DFT results

amorphous phase of In-Ga-Zn-O with 2:2:1 cation stoichiometry, In atom (with a share of the trapped electrons; neighbours O at 2.11, 2.13 and 2.18 Å; nearest metal In at 2.87 Å; 6.32 Å from the defect) at interstitial H (charge -1; as a hydroxyl; nearest metals Ga at 2.6 Å, In at 2.6 Å, Ga at 2.6 Å, In at 2.7 Å and Ga at 3.1 Å) / LAK ΔSCF on r2SCAN geometries (remark: not checked against measurements; a learned potential made the glass; it may ionize in a larger cell; metals trap two of the electrons, and in HSE06 such forms are almost never as stable as charge +1; without the cell's charged background, about 0.2 eV higher per unit of positive charge) / In 3d binding energy relative to the average for indium in the defect-free film -0.70 eV